Simulation summary

Calculations on Cr on Hf's site in monoclinic HfO2 [P21/c] (in its lowest form at each charge) with HSE06 hybrid DFT (remark: the supercell may bias an open shell's anisotropy; not checked against measurements) yield a change in defect formation energy at -1.5% volumetric strain under hydrostatic deformation, charge state 0 of -80 meV, a change in defect formation energy at +1.5% volumetric strain under hydrostatic deformation, charge state 0 of 84 meV, a formation enthalpy change of the defect in charge state 0 with -2% equibiaxial strain in the (001) plane of -412 meV, a formation enthalpy change of the defect in charge state 0 with +2% equibiaxial strain in the (001) plane of 300 meV, a ΔEf (q = 0) at -1% strain under uniaxial stress along [100] of -32 meV and a ΔEf (q = 0) at +1% strain under uniaxial stress along [100] of 36 meV.
With r²SCAN ΔSCF on r²SCAN+rVV10 geometries, we obtain for an O atom (bonded to H and C, and to Ir of the surface; donating an H bond to O) of intact adsorbed MeOH on Ir(111), with a quarter layer of O in fcc hollows (2×2) (coverage 0.98 per nm²) (remark: not checked against measurements) a core-level O 1s binding-energy shift (relative to O bonded to H and C in gaseous MeOH, after adding the adsorbate-free surface's work function) of -0.38 eV, an initial-state part of the O 1s shift (relative to O bonded to H and C in gaseous MeOH, after adding the adsorbate-free surface's work function) of 2.96 eV and a final-state (screening) part of the O 1s shift (relative to O bonded to H and C in gaseous MeOH, after adding the adsorbate-free surface's work function) of -3.34 eV.
With r²SCAN+SOC + Boltzmann transport with a constant mean free path, we obtain for Al5W [P6322] (r2SCAN structure) (remark: the same calculation in r2SCAN missed its lab check) a 295 K ordinary Hall coeff. (low field, B along a, − for electrons, + for holes) of -5.35 ×10⁻¹⁰ m³/C, a low-field ordinary Hall coeff. (295 K, B ∥ c, n-type negative) of -0.207 ×10⁻¹⁰ m³/C and a direction-averaged initial slope dρ_H/dB of the ordinary Hall resistivity at 295 K (negative if electron-like) of -3.64 ×10⁻¹⁰ m³/C.
Calculations on As on S's site in free-standing monolayer 1T-ZrS2 with r²SCAN+rVV10+SOC (remark: one charge is never the lowest in HSE06 (negative U); such values missed their lab check) yield a (+/0) donor level above the valence band of 0.59 eV, a (+/0) donor level below the conduction band of 0.91 eV, a defect level ε(+1/0) with respect to the vacuum level of -6.17 eV, a (0/−) acceptor level above the valence band of 0.55 eV, a (0/−) acceptor level below the conduction band of 0.94 eV and a defect level ε(0/-1) with respect to the vacuum level of -6.21 eV.
Calculations on tetragonal (P42/nmc) HfO₂ with uncompensated O vacancies on 3.12% of the O sites (clamped to the polar phase's (111) plane at 0% biaxial strain, in its own lowest orientation, Hf32O62 cell) with r²SCAN+rVV10 yield a density ρ of 10.552 g cm⁻³ and an effective frequency of the polar phonons of 186 cm^-1.
Calculations on an O atom (neighbours Ga at 1.84 Å (which has 4 O), Zn at 1.93 Å (3 O), Zn at 2.14 Å (4 O); 2.18 Å from the defect) at an O vacancy holding one H (charge 0; as H on metal; the missing O was bonded to 1 Ga and 2 Zn; nearest metals Ga at 1.8 Å, Zn at 1.9 Å, Zn at 2.1 Å, Zn at 3.0 Å and Ga at 3.4 Å) in amorphous GaZnO_x (Ga/Zn = 1/2) with r2SCAN meta-GGA (remark: not checked against measurements; a learned potential made the glass; this form is never the stable one in HSE06) yield a ¹⁷O isotropic hyperfine coupling constant of -34.9 MHz, a smallest-magnitude principal component of the oxygen-17 hyperfine interaction of -24.5 MHz, an intermediate-magnitude principal component of the oxygen-17 hyperfine interaction of -24.8 MHz and a principal value of A(¹⁷O) with the largest magnitude of -55.5 MHz.
Calculations on gaseous TiMe4⁻ (doublet, anion of: tetramethyltitanium) with ωB97X-D3(BJ) yield a central atom–ligand distance d(Ti–C) of 2.178 Å, a smallest C–Ti–C bond angle of 105 ° and a maximum C-Ti-C angle of 112 °.
With LAK on r²SCAN geometries, we obtain for an O atom (bonded to 4 In; 3.50 Å from the defect) at interstitial H (charge +1; as a hydroxyl; nearest metals Ga at 2.4 Å, In at 2.6 Å, Zn at 3.2 Å, Zn at 3.4 Å and Ga at 3.8 Å) in amorphous InGaZnO₄ with a low mass density of 5.24 g cm⁻³ (remark: such values missed their lab check; a learned potential made the glass; the structure isn't a minimum in HSE06) a C_Q (e²qQ/h) of ¹⁷O of 1.27 MHz.
With harmonic transition-state theory on r²SCAN+rVV10//rev-vdW-DF2, we obtain for the surface reaction cyclo[C(CH(CH₃)₂)CH₂CH₂C(CH₃)CHCH](a) → cyclo[C(CH(CH₃)₂)CHCH₂C(CH₃)CHCH](a) + H(a) on the Ru(0001) facet (remark: the same calculation in rev-vdW-DF2 missed its lab check on barriers) a log10 of the rate constant of the forward reaction in s⁻¹ at 200 °C of 10.1, a log10 of the rate constant of the forward reaction in s⁻¹ at 300 °C of 10.7, a log10 of the rate constant of the forward reaction in s⁻¹ at 400 °C of 11.1, a log10(k_rev/s⁻¹) at 300 °C, per site at unit coverages of 1.8 and a log10 γ at 300 °C, γ = reaction probability per gas-surface collision of 0.0.
Calculations on the gas-phase dissociation Ir(EtCp) → Ir + EtCp with r²SCAN-D4//ωB97X-D3(BJ) (remark: not checked against measurements; includes a large, rough spin-orbit shift) yield a D_0 of 3.07 eV.
Calculations on Al(C2H5)2(dmap) adsorbed on Al-terminated θ-CuAl2(001) (dmap: 1-dimethylamino-2-propoxide) with rev-vdW-DF2 (remark: this method missed its lab check) yield a ΔE_ads (negative for stable adsorption) of -1.80 eV and a formation energy E_f with respect to solid aluminum and gaseous CH₄, H₂O, NH₃ and H₂ of 3.99 eV.
Calculations on the reaction BH3(g) → BH2* + H* (dissociative adsorption) at facing atoms of two dimer rows (bare Si and bare Si) on bare Si(001)-2×1 surface (2.36 nm² cell) with transition-state theory on HSE06-D3(BJ)//r²SCAN+rVV10 (remark: r2SCAN+rVV10 missed its lab check on barriers; the path was followed in a higher electronic state) yield a base-10 logarithm of the rate constant (s⁻¹) at 400 °C, with the adsorbed state as the initial state of 7.1, a base-10 logarithm of the rate constant (s⁻¹) at 600 °C, with the adsorbed state as the initial state of 8.2, a base-10 logarithm of the rate constant (s⁻¹) at 800 °C, with the adsorbed state as the initial state of 8.9 and a base-10 logarithm of the rate constant (s⁻¹) at 1000 °C, with the adsorbed state as the initial state of 9.4.
With r2SCAN meta-GGA, we obtain for an O atom (bonded to 3 In and 1 Ga; to 2 In and 1 Ga without the defect; 2.39 Å from the defect) at an O vacancy holding two H (charge 0; as two H on metals; the missing O was bonded to 2 In and 2 Ga; nearest metals Ga at 2.1 Å, In at 2.1 Å, Ga at 2.2 Å, In at 2.5 Å and Ga at 3.3 Å) in amorphous InGaO_x (In/Ga = 3/1) (remark: such values missed their lab check; a learned potential made the glass) a C_Q (e²qQ/h) of ¹⁷O of 2.24 MHz and an electric field gradient asymmetry parameter of 0.17.
Calculations on the gas-phase reaction Cu(dmap)2 → CuH(dmap) + CH3N(CH3)CH2C(CH3)O (dmap: 1-dimethylamino-2-propoxide) with PBE0-D3(BJ) (remark: the same calculation in ωB97M-V missed its lab check on main-group barriers; the saddle lies below the separated products) yield a one-step enthalpy of activation, 298 K of 143.2 kJ mol⁻¹ and an activation entropy ΔS‡ at 298 K, 1 bar, one step of 7 J/(mol K).
Calculations on the reaction N-H* + Hf(OtBu)4 → N-Hf(OtBu)3* + tBuOH (first ligand exchange) on β-Si3N4(0001) with 6.0 NH2 and 6.0 NH per nm² (1.50 nm² cell) with transition-state theory on r²SCAN+rVV10 (remark: this method missed its lab check on barriers) yield a base-10 logarithm of the rate constant (s⁻¹) at 100 °C, with the adsorbed state as the initial state of 2.9, a base-10 logarithm of the rate constant (s⁻¹) at 200 °C, with the adsorbed state as the initial state of 5.0, a base-10 logarithm of the rate constant (s⁻¹) at 300 °C, with the adsorbed state as the initial state of 6.3 and a base-10 logarithm of the rate constant (s⁻¹) at 400 °C, with the adsorbed state as the initial state of 7.3.
With rev-vdW-DF2//r²SCAN+rVV10, we obtain for the reaction O(surface) + F2(g) → 2 F(surface) + 1/2 O2(g) on rearranged F-containing amorphous Al₂O₃ after replacement of 3.6 O/nm² with 2 F each (1.11 nm² cell) (remark: not checked against measurements; a rebuilt layer, which a real surface needn't reach; one patch of a glass that a learned potential made) a mean reaction energy between zero coverage and this coverage of -4.39 eV.
With RPBE + transition-state theory with a kT/h prefactor, we obtain for an O dangling bond with a single Hf back neighbor near the interface of an amorphous HfO₂ film on monolayer WSe₂ (1.2 Å into the amorphous HfO2 from interface 1, total charge 0, reaction: O-H + H′2 → O-H′ + HH′) (remark: one path at one site in one model; more than one step, with one saddle converged; not checked against measurements) a log10 of the zero-point-energy-corrected forward reaction frequency in Hz (s⁻¹) at 125 °C of 0.3, a log10 of the zero-point-energy-corrected forward reaction frequency in Hz (s⁻¹) at 400 °C of 5.7, a zero-point-corrected log10 of the reverse reaction rate in s⁻¹ at 125 °C of 0.3 and a zero-point-corrected log10 of the reverse reaction rate in s⁻¹ at 400 °C of 5.7.
With r²SCAN-D4//ωB97X-D3(BJ), we obtain for the gas-phase electron-impact dissociative ionization e + HfCl₂(OH) → HfCl₂⁺ + OH + 2e (remark: not checked against measurements) a 0 K thermochemical limit for the reaction of 13.16 eV.
With B2GP-PLYP-D3(BJ)//ωB97X-D3(BJ), we obtain for the gas-phase electron-impact dissociative ionization e + SiCl₃(OAc) → SiCl₃⁺ + OAc + 2e (remark: not checked against measurements) a 0 K thermochemical limit for the reaction of 12.77 eV.
With optB88-vdW//r²SCAN+rVV10, we obtain for the reaction [C2H3O2]* + Ru(tmm)(CO)3 → [C2H3O2]Ru(tmm)(CO)2* + CO (Ru(tmm)(CO)3 = tricarbonyl(trimethylenemethane)ruthenium) at a full inhibitor layer of acetic acid (bound by AcOH + OH* → C2H3O2* + H2O; 3.4 per nm²) on amorphous SiO₂ with 4.1 OH/nm² (1.45 nm² cell) (remark: not checked against measurements; one patch of a glass that a learned potential made; the slab has a lower form) a reaction energy with the products still adsorbed, referenced to the separated reactants of 0.51 eV and a reaction energy from the separated reactants to the separated products of 0.74 eV.
Calculations on the reaction O-[C4H12NSi]* + MoCl5 → O-MoCl4* + [C4H12NSi]Cl at a full inhibitor layer of bis(dimethylamino)dimethylsilane (bound by SiMe2(NMe2)2 + H* → SiC4H12N* + C2H7N; 3.1 per nm²), less one molecule per cell, on amorphous Ta2O5 with 4.7 OH per nm² (1.27 nm² cell) with HSE06-D3(BJ)//r²SCAN+rVV10 (remark: not checked against measurements; an unconfirmed saddle; one patch of a glass that a learned potential made; other bonds change too; the adsorbed precursor is ionized, so this holds only at about one per cell; the slab has a lower form) yield a barrier height measured from the adsorbed state of 1.45 eV.
Calculations on (O₂)_i in amorphous In–Ga–Zn–O (In:Ga:Zn = 1:1:4) (charge -2, as a peroxide ion, with O bonded to Zn at 2.01 Å, Zn at 2.02 Å, and O bonded to Zn at 2.06 Å, In at 2.19 Å) with r2SCAN meta-GGA (remark: a learned potential made the glass) yield a distance between the two bonded oxygen atoms of 1.482 Å, a harmonic frequency of the defect's highest localized mode with the host clamped of 882 cm^-1 and an average net Bader charge on that O of -0.70 e.
With r²SCAN+rVV10, we obtain for 4-atom Al cluster on the Pt(111) surface (remark: this method missed its lab check; reactions weren't searched for, so a lower one may exist) an energy of the configuration with broken surface bonds relative to the lowest-energy intact one of -0.32 eV.
Calculations on a slab model of the monoclinic HfO₂ (001) surface (P21/c, free-standing, 6 cation layers) (2×1 cell, bare, doped with 2 Y for Hf and 1 O vacancy per 53 Å² cell, dopants in the middle layers) with r²SCAN+rVV10 (remark: not checked against measurements; the doped film is only metastable; the k-mesh can miss a band edge) yield an IP (surface with the higher vacuum level) of 7.41 eV, an ionization energy (IE) on the side with the lower vacuum energy of 7.26 eV, an electron affinity (EA) at the higher-vacuum-level face of 3.56 eV, a lower-vacuum-level-side electron affinity of 3.41 eV and a calculated Eg (counting any surface states) of 3.86 eV.
Calculations on gaseous SnMe3I⁺ (doublet, cation of: iodotrimethyltin) with ωB97X-D3(BJ) yield a net atomic charge of tin in the Hirshfeld scheme of 0.60 e, a Hirshfeld charge per methyl ligand of 0.00 e, a net atomic charge of iodine in the Hirshfeld scheme of 0.40 e, a Hirshfeld ρs(Sn) of 0.02, a Hirshfeld fragment spin population per methyl ligand of 0.03 and a Hirshfeld ρs(I) of 0.95.
With B2GP-PLYP-D3(BJ)//ωB97X-D3(BJ), we obtain for the gas-phase dissociative electron attachment e⁻ + SiH2(NHtBu)2 → SiH2(NHtBu)⁻ + NHtBu (remark: not checked against measurements) a 0 K thermochemical limit for the reaction of 3.29 eV.
With PBE0-D3(BJ) on r²SCAN+rVV10 geometries, we obtain for the reaction Si-O + H2O → Si-OH + H-O of one molecule with one Si-O bond in OSG network (SiCOH) of composition Si₃₂C₁₆O₄₈H₃₂ whose bridging units are 25% CH₂ (at one 1.63 Å bond picked as typical, with the attacked Si bonded to 2 O and 2 C, and the leaving O to 2 Si at an angle of 145° to the bond) (remark: the same calculation in r2SCAN+rVV10 missed its lab check on reaction energies; the glass is a bond-switching model) a reaction energy ΔE referenced to the isolated molecule and the bare glass, negative if favorable of 0.88 eV.
Calculations on polar orthorhombic (Pca21) HfO₂ with Ti on 6.25% of the cation sites ((001) film at -2% biaxial strain, one quasi-random Hf30Ti2O64 cell, uniform polarization reversal with oxygen crossing the cation planes, through Pbcm) with r2SCAN meta-GGA (remark: not checked against measurements) yield a polarization switching barrier of 143.6 meV per formula unit, a reaction energy of polarization switching, E_final − E_initial, without dopant rearrangement of 0.1 meV per formula unit and a Psp (half the switching charge along c) of 67.6 μC cm⁻².
With rev-vdW-DF2, we obtain for antimony atom replacing tungsten in a free-standing 2H-WSe₂ monolayer (remark: a lower bound, as the guest's own compounds aren't counted; not checked against measurements) a ΔHf(q = 0), W-rich, Sb referenced to its elemental solid of 4.47 eV and a ΔHf(q = 0), Se-rich, Sb referenced to its elemental solid of 2.99 eV.
With r²SCAN+rVV10 with HSE06 band edges, we obtain for an As dopant on a Ge site in alpha-germanium telluride [R3m, No. 160] (with the pure elements as reservoirs) (remark: not checked against measurements) a defect formation enthalpy with the Fermi energy at midgap of 0.63 eV and a favoured charge state with the Fermi energy at the middle of the band gap of 1 e.
With ωB97M-V//ωB97X-D3(BJ), we obtain for the gas-phase ion-pair formation e⁻ + SiHI2 → SiI2⁺ + H⁻ + e⁻ (remark: not checked against measurements) a 0 K thermochemical limit for the reaction of 10.00 eV.
With HSE06 on r²SCAN geometries, we obtain for an O atom (bonded to 2 In, 1 Ga and 1 Zn; to 1 In, 1 Ga and 1 Zn without the defect; 2.49 Å from the defect) at interstitial H (charge -1; as H on metal; nearest metals Ga at 1.6 Å, Ga at 2.4 Å, Zn at 2.4 Å, Zn at 2.9 Å and In at 3.2 Å) in In-Ga-Zn oxide (amorphous, 5:1:6 metal atomic ratio) (remark: such values missed their lab check; a learned potential made the glass; usually not the lowest form at this charge) a C_Q (e²qQ/h) of ¹⁷O of 3.33 MHz.